DFT results

When the reaction C6H6N* + H2 → aniline + H* at a full inhibitor layer of aniline (bound by aniline → C6H6N* + ½ H2; 2.0 per nm²) on Co(0001) (clean surface) (1.47 nm² supercell) is calculated with r2SCAN+rVV10, the lower limit on the imaginary-mode wavenumber at the TS is 891 cm⁻¹ and the zero-point energy difference between the transition state and the separated reactants is 0.09 eV.

When the reaction CH3* + H* → CH4(g) (recombinative desorption) at neighbouring atoms of two dimers in one row (Si-CH3 and Si-H) on otherwise H-passivated Si(001)-2×1 surface (2.36 nm² surface cell) is calculated with r2SCAN+rVV10, the transition-state interatomic distance of the C–H bond made in the reaction is 1.33 Å, the transition-state interatomic distance of the Si–C bond broken in the reaction is 2.15 Å, the transition-state interatomic distance of the Si–H bond broken in the reaction is 2.01 Å and the lower bound on ν‡ (imaginary mode, absolute value) is 1136 cm⁻¹.

When the gas-phase dissociative ionization e⁻ + BMe2(NSi2H6) → BMe(NSi2H6) + CH3⁺ + 2 e⁻ is calculated with PBE0-D3(BJ)//ωB97X-D3(BJ) (remark: not checked against measurements), the thermochemical threshold Eth(0 K) is 14.20 eV.

We ran rev-vdW-DF2 on MoO2Cl2(ads) → MoOCl2(ads) + O(ads) on Mo(110) at a B precoverage of 23.2 nm⁻² (surface cell area 1.12 nm²) (remark: this method missed its lab check on clean surfaces' barriers) and found that its activation barrier relative to the adsorbed reactant is 0.46 eV, its ETS relative to the gas-phase reactant is -1.38 eV and its change in apparent activation energy relative to the clean surface, both measured from the gas phase is 3.32 eV.

When the reaction O-H* + InMe3 → O-InMe2* + CH4 (InMe3 = trimethylindium) on a-Al2O3 (7.2 OH/nm²) (1.11 nm² supercell) is calculated with r2SCAN+rVV10 (remark: one patch of a glass that a learned potential made; the slab has a lower form), the q_Bader of the reacting H atom at the transition state is 0.47 e, the q_Bader of the reacting In atom at the transition state is 1.40 e and the q_Bader of the reacting C atom at the transition state is -0.49 e.

We ran DFT (PBEsol) on Cr at the Cu/β-Si3N4 coincidence phase boundary, (111) plane of Cu against (0001) plane of β-Si3N4 (interfacial solute density of one atom per 0.50 nm², 9:1 surface cells in coincidence at 0°, Si3N4 side strained by -0.3% and -0.3%) (remark: not checked against measurements; an idealized interface, with no sites tried inside the Si3N4) and found that its solute binding energy at the most stable site relative to a substitutional site in bulk Cu, negative if bound is -0.56 eV.

When gaseous WBr2 (name: tungsten dibromide) is calculated with ωB97M-V//ωB97X-D3(BJ), the ground-state multiplicity is 5.

When an In atom (bonded to 5 O; 2.52 Å from the defect) at an O vacancy holding two H (charge +2; as one H on metal and a hydroxyl; the missing O was bonded to 1 In, 1 Ga and 2 Zn; nearest metals Ga at 1.8 Å, Zn at 2.1 Å, In at 2.5 Å, Zn at 2.9 Å and Zn at 3.5 Å) in amorphous In-Ga-Zn-O (In:Ga:Zn = 4:2:3) is calculated with r2SCAN meta-GGA (remark: such values missed their lab check, which had only other elements; a learned potential made the glass), the C_Q (e²qQ/h) of ¹¹⁵In is 234 MHz and the EFG asymmetry parameter η is 0.81.

When CF2 on the (001) face of fluorinated monoclinic HfO2 with 7.6 bridging F/nm² (not dissociated, surface concentration 0.95E14 cm-2) is calculated with r2SCAN+rVV10 (remark: one of several forms of this termination; the surface is metastable, as it has a lower form; at best metastable, as a reacted form is lower in r2SCAN+rVV10), the adsorption-induced deformation energy of the surface is 0.68 eV, the E_def(adsorbate) is 0.10 eV, the adsorbate-surface interaction energy relative to the deformed fragments is -2.10 eV, the nonlocal dispersion contribution to the adsorption energy is -0.20 eV, the ZPE change on adsorption is 0.10 eV and the highest-frequency harmonic mode of the adsorbate is 1194 cm⁻¹.

When Co substituting for Pt in free-standing monolayer 1T-PtSe2 is calculated with HSE06 hybrid DFT (remark: may be a broken-symmetry spin state; such sites, shapes and spins missed their lab check), the total magnetic moment (spin only) in charge state 0 is 1 μ_B.

When N migration toward the Al-terminated (100) face of RuAl from below (1.4 at./nm² of N, subsurface-to-surface migration between the most stable sites, starting depth up to 2.15 Å) is calculated with rev-vdW-DF2 (remark: not checked against measurements), the Ea (overall, without ZPE) is 0.97 eV, the zero-point energy correction to the barrier is -0.04 eV and the attempt frequency at 300 °C is 1e+13 s⁻¹.

We ran B3LYP-D4/C-PCM on the first transition state in the aqueous cleavage of the Si-Si bond of Si(GeH3)(SiH3)(OH)-SiH3 (a cluster model of SiGe) by HF2⁻ (3 further explicit waters, etchant at 1 mol/L, associative path; at this point: Si-F forms and 2 H transfers) and found that its distance between the central Si and the leaving Si is 2.350 Å, its imaginary-mode frequency νi (magnitude) is 109 cm⁻¹, its internuclear distance of the nascent Si–F bond is 2.144 Å and its bond angle between the attacking and departing groups is 79 degrees.